Calculated properties

Al3Sc in Pm-3m, randomly placed Ta atoms on Sc sites, 12.0 per 100 lattice sites, or 48% of the Sc sites / r²SCAN on PBEsol geometries / approx. Sc share of PDOS(E$_{F}$) 26 % / approx. Al share of PDOS(E$_{F}$) 20 % / approx. Ta share of PDOS(E$_{F}$) 54 %
cubic copper in Fm$\bar{3}$m, randomly distributed Pt_Cu substitutional defects, 12.0 per 100 lattice sites / r²SCAN on PBEsol geometries / approx. Cu share of PDOS(E$_{F}$) 77 % / approx. Pt share of PDOS(E$_{F}$) 23 %
cubic rhodium metal in Fm$\bar{3}$m, randomly distributed Ag_Rh substitutional defects, 12.0 per 100 lattice sites / r²SCAN on PBEsol geometries / approx. Rh share of PDOS(E$_{F}$) 96 % / approx. Ag share of PDOS(E$_{F}$) 4 %